r²SCAN+rVV10 with HSE06 band edges run on Fm-3m MgO(100) on I-4 InPS4(100) finished: valence offset (film less substrate) = 1.15 eV, conduction offset (film less substrate) = 4.38 eV
r²SCAN+rVV10 run on Os(101̄1) (P6₃/mmc) on 6H SiC(101̄0) finished: shortest distance across = 1.97 Å, interface dipole = 0.342 eV
r²SCAN+rVV10 with HSE06 band edges run on InOF(100) (Fddd)/SiGe(110) (F4̄3m) heterostructure finished: valence offset (film less substrate) = -3.51 eV, conduction offset (film less substrate) = -1.37 eV
r²SCAN+rVV10 run on MoₓW₁₋ₓSe₂ (x = 0.75)/PtTeSe vdW heterojunction finished: binding energy = 16.1 meV/Å², spacing = 3.44 Å, interface dipole = -0.0907 eV
r²SCAN+rVV10 with HSE06 band edges run on P42/mnm TiO2(110) on F-43m CdS(110) finished: valence offset (film less substrate) = -1.98 eV, conduction offset (film less substrate) = -0.717 eV
r²SCAN+rVV10 run on Pm-3m LaZn(110) on Fm-3m SrO(100), fit 2 finished: shortest distance across = 2.53 Å, interface dipole = 2.67 eV
r²SCAN+rVV10 with HSE06 band edges run on PtCoO₂(112̄0) (R3̄m)/MgSb₂O₆(100) (P4₂/mnm) (remark: this method failed a lab check: a barrier's change between two metals on one substrate) finished: electron barrier = 0.819 eV, hole barrier = 2.45 eV
HSE06 run on Mg₂Zn₂InNS₄ in Pca2₁, no. 29 finished: theoretical band gap = 2.45 eV
r2SCAN run on NaCuS in P63/mmc finished: shear modulus = 29 GPa, Young's modulus = 73 GPa
r²SCAN+rVV10 with HSE06 band edges run on TiN(001)/ZrSiO₄(100) finished: electron barrier = 1.18 eV
r²SCAN+rVV10 run on KCl(100) (Fm3̄m) on Mg₂Si(110) (Fm3̄m) finished: work of separation = 0.443 J/m², shortest distance across = 2.61 Å, interface dipole = -2.35 eV
r²SCAN+rVV10 run on Pt(110) (Fm3̄m) on PrCuS₂(001) (P2₁/c), lattice match 2 finished: shortest distance across = 2.25 Å, interface dipole = 0.620 eV